{"formula": "amorphous InGaZnO4 (a-InGaZnO4)", "case": "O atom (bonded to 3 In and 1 Ga; to 2 In and 1 Ga without the defect; 3.44 Å from the defect) at interstitial H (charge -1; as a hydroxyl; nearest metals Zn at 2.4 Å, Zn at 2.6 Å, In at 2.8 Å, In at 2.8 Å and In at 2.9 Å)", "xc": "HSE06 on r2SCAN geometries", "remark": "such values missed their lab check; a learned potential made the glass; it may ionize in a larger cell; metals trap two of the electrons, and in HSE06 such forms are almost never as stable as charge +1", "nuclear quadrupole coupling constant C_Q of ¹⁷O [MHz]": 2.31}